PBE gives rhombohedral GeTe (+2% biaxial strain parallel to (0001), zero out-of-plane strain) a reciprocal of the direction-averaged inverse hole effective mass of 0.275 m0, an E_strain of 7.248 meV/atom and an average in-plane stress (tensile positive) of 1.947 GPa. Experiment gives GeTe (R3m) a hole mass of 0.3 m_e (2e+20 carriers per cm³, density-of-states).

LDA predicts that rock salt FRb (external pressure of 2 GPa) has a reciprocal of the direction-averaged inverse hole effective mass of 1.998 m0.

mBJ gives rhombohedral N2SiZn (space group No. 166) a reciprocal of the direction-averaged inverse hole effective mass of 0.738 m0.

LAK gives α-B6O ((0001) biaxial strain, ε = -3%) (remark: doubtful) a reciprocal of the direction-averaged inverse hole effective mass of 0.563 m0.

LDA (VWN) gives Cu2O (space group Pn-3m) (-0.5% biaxial strain in the (001) plane) a reciprocal of the direction-averaged inverse hole effective mass of 0.371 m0. In experiments on unstrained Cu2O (Pn-3m), the hole mass is 0.56 m_e.

LDA predicts that wurtzite AlN (space group P63mc) (-2.25% biaxial strain in the (0001) plane, other dimensions held) has a reciprocal of the direction-averaged inverse hole effective mass of 0.822 m0, an E_strain of 19.62 meV/atom and an average in-plane stress (tensile positive) of -13.49 GPa.

PBEsol gives vacancy-ordered double perovskite Cs2SnCl6 (space group Fm-3m) (+0.5% biaxial strain in the (001) plane) (remark: doubtful) a reciprocal of the direction-averaged inverse hole effective mass of 1.689 m0.

revPBE gives zinc blende GaP ((001) biaxial strain, ε = +2.4%) a reciprocal of the direction-averaged inverse hole effective mass of 0.205 m0. When unstrained GaP (zincblende, F-43m) is measured, the hole mass is 0.5 m_e (300 K).

PBEsol predicts that chalcopyrite-type LiN2P (external pressure of 10 GPa) has a reciprocal of the direction-averaged inverse hole effective mass of 1.223 m0.

PBEsol gives defect chalcopyrite CdGa2Se4 a reciprocal of the direction-averaged inverse hole effective mass of 0.273 m0.

PBEsol gives rhombohedral KLaS2 (space group No. 166) (external pressure of 4.5 GPa) a reciprocal of the direction-averaged inverse hole effective mass of 0.706 m0.

r2SCAN gives tetragonal LiRbS (space group No. 129) a reciprocal of the direction-averaged inverse hole effective mass of 1.107 m0.

PBE gives RbYS2 (space group R-3m) a reciprocal of the direction-averaged inverse hole effective mass of 0.561 m0.

PBEsol+D3(BJ) predicts that InAlPAs (space group Pmm2) (-1.5% biaxial strain in the (001) plane) has a reciprocal of the direction-averaged inverse hole effective mass of 0.177 m0.

PBE predicts that trigonal ordered Mg0.5Zn0.5Se (space group No. 156) has a reciprocal of the direction-averaged inverse hole effective mass of 0.345 m0.

PBE gives tetragonal B2GaP3 (space group No. 119) a reciprocal of the direction-averaged inverse hole effective mass of 0.257 m0.

LDA predicts that cubic ordered GaAs0.75P0.25 (space group No. 215) has a reciprocal of the direction-averaged inverse hole effective mass of 0.106 m0 and a mixing energy relative to GaAs and GaP in the F-43m structure of 4.877 meV/atom.

GFN1-xTB (tight binding) predicts that w-BN (space group P63mc) has a reciprocal of the direction-averaged inverse hole effective mass of 0.974 m0.

LDA (VWN) predicts that tetragonal AsKMg (space group No. 129) (remark: doubtful) has a reciprocal of the direction-averaged inverse hole effective mass of 0.625 m0.

PBE+D3(BJ) predicts that 3C-CSi ((001) biaxial strain, ε = -0.5%) (remark: doubtful) has a reciprocal of the direction-averaged inverse hole effective mass of 0.507 m0. Experimentally, unstrained CSi (3C, F-43m) has a hole mass of 0.45 m_e.

PBEsol+D3(BJ) gives NaInO2 (space group R-3m) (+1% uniaxial strain along [0001]) (remark: doubtful) a reciprocal of the direction-averaged inverse hole effective mass of 1.389 m0.

LDA gives cubic SeSr (space group No. 225) (lattice fixed to that of CaSe) a reciprocal of the direction-averaged inverse hole effective mass of 0.342 m0.

PBEsol gives Ga2AlBN4 (space group P-42m) a reciprocal of the direction-averaged inverse hole effective mass of 0.608 m0, a G_VRH of 140.0 GPa, a polycrystalline Young's modulus (Hill) of 348.3 GPa, an elastic constant C11 of 356.5 GPa and an elastic constant C12 of 161.0 GPa.

PBE+D3 gives tetragonal ordered Mg0.5Zn0.5Te (space group No. 115) a reciprocal of the direction-averaged inverse hole effective mass of 0.271 m0.

revPBE gives In2AlN3 (space group P-3m1) (+2.4% uniaxial strain along [0001]) a reciprocal of the direction-averaged inverse hole effective mass of 0.684 m0.

LDA predicts that omeiite (As2Os) has a reciprocal of the direction-averaged inverse hole effective mass of 1.144 m0.

rSCAN gives zinc-blende AlP (space group F-43m) (at 2 GPa) a reciprocal of the direction-averaged inverse hole effective mass of 0.368 m0.

SCAN gives trigonal AlO3Y (space group No. 156) a reciprocal of the direction-averaged inverse hole effective mass of 1.321 m0.

LDA gives anatase O2Ti (external pressure of 7.5 GPa) a reciprocal of the direction-averaged inverse hole effective mass of 1.318 m0. As measured, O2Ti (anatase, I41/amd) at ambient pressure has a hole mass of 0.8 m_e (298 K).

PBEsol gives cubic Li2S a reciprocal of the direction-averaged inverse hole effective mass of 0.698 m0, a G_VRH of 33.62 GPa, a polycrystalline Young's modulus (Hill) of 79.66 GPa, an elastic constant C11 of 85.85 GPa and an elastic constant C12 of 20.22 GPa.

LDA predicts that InAlN2 (space group R-3m) (+3.38% shear strain between [1-100] and [0001]) (remark: doubtful) has a reciprocal of the direction-averaged inverse hole effective mass of 0.660 m0.

LDA predicts that cubic FI3Rb4 (space group No. 221) (remark: doubtful) has a reciprocal of the direction-averaged inverse hole effective mass of 3.455 m0.